Simulation summary

Q: What does r²SCAN+rVV10 on rescaled rev-vdW-DF2 geometries give for atomic P on the Mo/Si-terminated tetragonal MoSi2(110) surface (1.9 P atoms/nm², most stable site) (remark: the same calculation in rev-vdW-DF2 missed its lab check on pure metals)?
A: The adsorption energy (P taken from gaseous PH3 minus 3/2 H2, negative if exothermic) is -1.71 eV.

Q: What does r²SCAN+rVV10 give for a Cl atom (bonded to Hf, and to Si of the surface; Cl-Hf 2.69 Å, Cl-surface Si 2.26 Å) of intact adsorbed HfCp2Cl2 on dried amorphous SiO2, with strained, exposed Si and 1.4 free OH per nm² (coverage 0.69 per nm²) (remark: one small patch, and a learned potential made the glass; the surface is metastable, as it has a lower form)?
A: The height above the adsorbate-free surface's top heavy atom is 1.0 Å.

Q: What does rev-vdW-DF2//r²SCAN+rVV10 give for the etch step (*Ge)2(*SiCl)GeCl → (*Ge)2GeCl2 + *Si (Cl moving from its neighbour; once the site has reacted with 1 Cl2) on bare Si₀.₅Ge₀.₅(100) with buckled dimers (p(2×2)) (1.22 nm² cell) (remark: not checked against measurements; one random arrangement of the alloy; other bonds change too; the product isn't quite the equation's)?
A: The reaction energy is 0.28 eV.

Task: estimate the HSE06 on r²SCAN geometries result for an H atom (of a hydroxyl; nearest O at 0.987 and 1.90 Å; its O has Zn at 2.07 Å (which has 4 O), Zn at 2.07 Å (4 O), Zn at 2.07 Å (4 O)) at interstitial H (charge +1; as a hydroxyl; nearest metals Zn at 2.3 Å, Zn at 2.3 Å, Zn at 2.6 Å, Zn at 2.9 Å and In at 3.0 Å) in non-crystalline In-Zn oxide of metal composition In:Zn = 1:1 (remark: such values missed their lab check, which had only other elements; a learned potential made the glass).
Answer: quadrupole coupling C_Q of ²H 0.232 MHz and field-gradient asymmetry η 0.08

Task: estimate the GGA-PBEsol result for the band of the antisymmetric Mo-C stretch of C bonded to Co, three Mo and O (the higher in wavenumber of 2 such; one mode per cell) at the reacting site after the step CoCp(CO)2 → Co(C5H5)(CO)* + CO* on bare Mo(110) surface (1.1 nm² cell) (remark: the product may have lower forms).
Answer: mean length of the stretching bonds 2.122 Å

Task: estimate the HISS result for a hafnium-site vacancy paired with interstitial hydrogen in baddeleyite-type HfO₂ (net spin 1 μB at charge -2 and 0 μB at charge -3) (remark: one charge is never the lowest (negative U); such values missed their lab check).
Answer: emission width at 0 K (electron capture at charge -2) 0.59 eV

Task: estimate the GGA-PBEsol result for interstitial N next to a vacancy of Sc in ScSi (Cmcm) (remark: not checked against measurements; probably only metastable against splitting into two defects).
Answer: formation energy relative to that of N's most stable site (extreme Sc-rich limit, where a native defect costs no energy) 5.31 eV, formation energy relative to that of N's most stable site (extreme Si-rich limit, where a native defect costs no energy) 1.20 eV and formation energy relative to that of N's most stable site (chemical potentials midway between their two extremes) 2.90 eV

Task: estimate the r²SCAN result for a Ge dangling bond (backed by three Ge) with added F near the interface of GeO2 on Ge(001) (model 2) (2.3 Å into the Ge from interface 1) (remark: one site in one model; the site was built around H, so may be tight; a lower structure may be missing; not checked against measurements).
Answer: passivation reaction energy (negative if exothermic) exchanging atoms with F2 molecules (Fermi level at mid-gap of Ge) -3.62 eV and passivation reaction energy (negative if exothermic) from HF, releasing 1/2 H2 (Fermi level at mid-gap of Ge) -0.80 eV

Task: estimate the LAK on r²SCAN geometries result for a Zn atom (bonded to 4 O; 3.99 Å from the defect) at interstitial H (charge -1; as a hydroxyl; nearest metals Zn at 2.4 Å, Zn at 2.5 Å, Zn at 2.7 Å, Zn at 2.8 Å and In at 2.8 Å) in amorphous In-Zn oxide (In:Zn = 1:5) (remark: such values missed their lab check; a learned potential made the glass; it may ionize in a larger cell; metals trap two of the electrons, and in HSE06 such forms are almost never as stable as charge +1; includes a lasting rearrangement of the glass).
Answer: quadrupole coupling C_Q of ⁶⁷Zn 25.0 MHz

Task: estimate the PBE0-D3(BJ)/SMD//B3LYP-D4 result for the reaction GeH₂(GeH₃)-GeH₃ + H2O (Ge-Ge cleavage, aqueous, Ge cluster model) (2 further explicit waters, in pure water, direct path with no adduct) (remark: this method missed its lab check).
Answer: Gibbs energy of the reactant complex relative to the separated reactants (25 °C) 18.8 kJ/mol, Gibbs energy of the first transition state relative to the separated reactants (Ge-O forms, Ge-Ge breaks and H transfer, 25 °C) 174.6 kJ/mol, Gibbs energy of the intermediate relative to the separated reactants (with the bond broken and a new group on the center, 25 °C) 163.8 kJ/mol and Gibbs energy of the product complex relative to the separated reactants (25 °C) 49.7 kJ/mol

Task: estimate the r²SCAN+rVV10 result for the band of the antisymmetric C-H stretch of CH3 bonded to C (4 modes per cell) at the reacting site before the step ZnEt* → Zn* + Et* (earlier: ZnEt2 dissociates at its bond to Et) on bare Ir(111) (1.0 nm² cell) (remark: such values missed their lab check in r2SCAN+rVV10; noisy force constants).
Answer: harmonic wavenumber of the band's lowest mode 3006 cm-1 and harmonic wavenumber of the band's highest mode 3054 cm-1

Task: estimate the r²SCAN result for interstitial H in a non-crystalline In-W-Zn mixed oxide (In:W:Zn = 3:1:2 by moles of metal) (155-atom sample no. 1) (remark: a learned potential made the glass; the activation energy is too high, to judge by measurements on In-Ga-Zn oxides).
Answer: long-range migration barrier from the deepest site (charge +1) 1.16 eV